We ran vdW-DF2 on La3Pt2N3P2 [No. 139] and found that its density of states within about 0.2 eV of the Fermi level is 0.345 states/eV per atom. When IrPt4Ag3 [No. 156] (+1.5% equibiaxial strain in (0001)) is calculated with GGA-PBEsol, the density of states within about 0.2 eV of the Fermi level is 1.309 states/eV per atom, the spin polarisation near the Fermi level is 0.81 %, the energy relative to the unstrained cell is 7.676 meV/atom and the mean in-plane stress, positive in tension is 5.013 GPa. We ran GGA-PBEsol on Ir2CuAl4 [R-3m] and found that its density of states within about 0.2 eV of the Fermi level is 0.260 states/eV per atom. When Ta2Zn [No. 69] (uniaxial strain ε = -1% along [010]) is calculated with SCAN, the density of states within about 0.2 eV of the Fermi level is 0.714 states/eV per atom and the mean Fermi velocity is 4.714 10⁵ m/s. We ran vdW-DF2 on Hg2Sn2AsSb3 [C2] and found that its density of states within about 0.2 eV of the Fermi level is 0.165 states/eV per atom. We ran SCAN+rVV10 on FePt6Ni [No. 123] (+2% equibiaxial strain in (001)) and found that its density of states within about 0.2 eV of the Fermi level is 0.849 states/eV per atom, its spin polarisation near the Fermi level is -12.34 % and its largest spin moment on one atom is 3.513 μB. When La2Ag3AlSn4 [P-4m2] is calculated with GGA-PBEsol, the density of states within about 0.2 eV of the Fermi level is 0.262 states/eV per atom. We ran WC on Ta2WB6 [R-3m] and found that its density of states within about 0.2 eV of the Fermi level is 0.364 states/eV per atom. When TiCu2Al5 [No. 139] is calculated with WC, the density of states within about 0.2 eV of the Fermi level is 0.370 states/eV per atom. When NbV5 [No. 164] (uniaxial strain ε = +2% along [0001]) is calculated with r²SCAN, the density of states within about 0.2 eV of the Fermi level is 1.623 states/eV per atom, the energy relative to the unstrained cell is 2.002 meV/atom and the uniaxial stress, positive in tension is 1.654 GPa. We ran WC on Ru3Pt2Ni [C2/m] and found that its density of states within about 0.2 eV of the Fermi level is 1.236 states/eV per atom. When Hf2Mn [C2/m] is calculated with r²SCAN (remark: doubtful: a missing or small moment may come from starting with too little spin, or none), the density of states within about 0.2 eV of the Fermi level is 1.052 states/eV per atom.